Computed values

| Formula | Space group | Method | Result |
|---|---|---|---|
| BaPt(AsO4)2 | No. 12 | r2SCAN | formation energy -1.6 eV per atom |
| PdTeSe | P3m1 | r²SCAN+rVV10 | shortest Pd–Se distance 2.59 angstrom; shortest Pd–Te distance 2.66 angstrom |